Computed values

SrMg₄Ge₃ in No. 123, Ba_{Sr}, 1 in 4 by optB88-vdW (remark: doubtful: it includes the strain energy of another functional's geometry) -> substitution energy -0.26 eV
A15 Mo3Pt in Pm-3n, Ga substituting for Pt, 1 in 8 by PET-OMAD-S (machine-learned potential) -> substitution energy -0.27 eV
BeHg₃Te₄ in No. 38, Bi_{Te} (next to 1 Be and 3 Hg), 1 in 16 by SevenNet-l3i5 (machine-learned potential) -> substitution energy 0.85 eV
chalcopyrite cadmium silicon diarsenide, Ni_{Si}, 1 in 10 by SevenNet-0 (machine-learned potential) -> substitution energy 0.99 eV
tantalum disilicide in No. 153, Sc_{Ta}, 1 in 9 by r²SCAN -> substitution energy 0.19 eV
delafossite AgInO2 in R-3m, Pt substituting for In, 1 in 7 by LAK (remark: doubtful: it includes the strain energy of another functional's geometry) -> substitution energy 3.94 eV
chalcopyrite AgAlSe2 in I-42d, Li substituting for Al, 1 in 8 by PET-OMat-S (machine-learned potential) -> substitution energy 1.31 eV
Ca5Bi3 in P63/mcm, As substituting for Bi, 1 in 12 by HSE -> substitution energy -0.41 eV
Sr₃InO in No. 221, Si_{In}, 1 in 7 by HSE (remark: doubtful: it includes the strain energy of another functional's geometry) -> substitution energy -0.03 eV
Zr₂N₂Se in No. 194, Ge_{N}, 1 in 16 by r²SCAN -> substitution energy 6.64 eV
InGa₅P₄As₂ in No. 8, Cd_{Ga} (site 4 of 5), 1 in 15 by LDA (remark: doubtful: it includes the strain energy of another functional's geometry) -> substitution energy 1.21 eV
Cu3VS3Se in R3m, Sb substituting for S, 1 in 12 by GGA-PBEsol -> substitution energy 2.30 eV
β-gallium monoselenide in No. 194, Fe_{Ga}, 1 in 16 by HSE06+D3(BJ) (remark: doubtful: it includes the strain energy of another functional's geometry) -> substitution energy 1.25 eV
Nb5Si3 in P63/mcm, Gd substituting for Nb (8-fold site), 1 in 20 by GGA-PBEsol -> substitution energy 2.01 eV
carborundum in No. 156, Ge_{C} (site 1 of 5), 1 in 35 by HSE -> substitution energy 4.59 eV
CuGeAsS in No. 160, Ga_{Ge}, 1 in 13 by r2SCAN+SOC -> substitution energy -0.93 eV
HfZrCN in No. 156, W_{Hf} (next to 6 C), 1 in 8 by r2SCAN+SOC (remark: doubtful: it includes the strain energy of another functional's geometry) -> substitution energy 1.75 eV
Ga₂Al₄As₅Sb in No. 146, Si_{Ga} (next to 4 As), 1 in 8 by GGA-PBEsol (remark: doubtful) -> substitution energy 1.36 eV
TaCoSi in No. 216, Mo_{Ta}, 1 in 8 by r2SCAN+rVV10 -> substitution energy 1.60 eV
Sc2Rh5GaB2 in P4/mbm, Al substituting for B, 1 in 8 by GGA-PBEsol -> substitution energy 0.99 eV
Ag2O3 in Fdd2, Pb substituting for Ag, 1 in 12 by BLYP -> substitution energy -2.32 eV
PtNiCu2 in I4/mmm, Pd substituting for Ni, 1 in 8 by GGA-PBEsol -> substitution energy -0.09 eV
In₂PAs in No. 31, Zn_{In} (next to 4 As), 1 in 16 by GGA-PBEsol (remark: doubtful) -> substitution energy 0.46 eV
CuBS₂ in No. 122, Pd_{Cu}, 1 in 8 by PET-OMat-S (machine-learned potential) -> substitution energy 0.80 eV